Task: estimate the hybrid DFT (HSE06) result for an O vacancy holding one H (charge 0; as H on metal; the missing O was bonded to 1 In and 2 Zn; nearest metals Zn at 1.8 Å, In at 1.9 Å, Zn at 2.1 Å, Zn at 2.5 Å and Zn at 3.2 Å) in amorphous InGaZnO$_{4}$ with a low mass density of 5.24 g cm⁻³ (remark: not checked against measurements; a learned potential made the glass).
Answer: relative energy E$_{rel}$ (zero at the mean of the two neighboring charge states, positive for a never-stable form) 0.93 eV

Q: What does hybrid DFT (HSE06) give for an O vacancy (charge +1; the missing O was bonded to 4 Ga; nearest metals Ga at 1.7 Å, Ga at 2.1 Å, Ga at 2.2 Å, Ga at 2.3 Å and Ga at 3.3 Å) in amorphous Ga2O3 (remark: not checked against measurements; a learned potential made the glass)?
A: The relative energy E$_{rel}$ (zero at the mean of the two neighboring charge states, positive for a never-stable form) is 0.99 eV.